[r²SCAN+SOC] cubic Ti3Sn (space group Pm-3m, #221), substitutional indium impurity at the tin site, site fraction 1/8: near-Fermi-level density of states (DOS, window half-width ≈ 0.4 eV) = 1.342 states/eV per atom
[DFT-r2SCAN] hexagonal Ti3Ir2Ga3 (space group P-62m, #189), neutral gallium antisite on the titanium site, 24 atoms per supercell: mean radial shift ⟨Δr⟩ of the defect's first neighbours (negative if inward) = 0.011 Å, displacement d_max of the most displaced host atom = 0.088 Å
[DFT-HSE06] trigonal VHf2S6 (space group P-31m, #162): net magnetization = 0.1 μB/atom
[DFT-r2SCAN] trigonal GaAl5(10-10) surface (space group P-3m1, #164), 9.9 Å thick film: near-Fermi-level density of states (DOS, window half-width ≈ 0.2 eV) = 0.393 states/eV per atom